Computed values

Compound	Space group	Theory	Remark	Result
GeI4Mn	C2/m	r²SCAN+rVV10	-	highest magnetic moment on any atom 4.54 μ_B; magnetisation μ0M 0.00 T; energy of the lowest non-ferromagnetic order relative to the ferromagnetic state -3 meV per magnetic atom
NbSiTm	P4/nmm	DFT (r2SCAN)	4f moments left out	highest magnetic moment on any atom 0.18 μ_B; magnetisation μ0M 0.12 T; abs((N_↑ − N_↓)/(N_↑ + N_↓)) at EF 25 %